ωB97X-D3(BJ) gives gaseous PtMe3(NH2)⁻ (doublet, anion of: amidotrimethylplatinum) a Hirshfeld charge of the platinum atom of 0.30 e, a Hirshfeld charge q of the least positively charged methyl ligand of -0.39 e, a max. Hirshfeld charge on one Me ligand of -0.30 e, a Hirshfeld group charge q(NH2) of the amido ligand of -0.21 e, a Hirshfeld spin population on the Pt atom of 0.62 and a lowest Hirshfeld spin population among the CH3 ligands of 0.00.